DFT results

crystal	symmetry	case	functional	result
wurtz-stannite Cu₂ZnSiS₄	-	Sb-on-Zn substitution, on 1 of 4 sublattice sites	r2SCAN+D4	net spin magnetisation per cell 1 μ_B; largest atomic spin magnetic moment 0.314 μ_B
MoP₂	Cmc2₁	Lu-on-Mo substitution, on 1 of 12 sublattice sites	r2SCAN+SOC	substitution energy E_sub 0.31 eV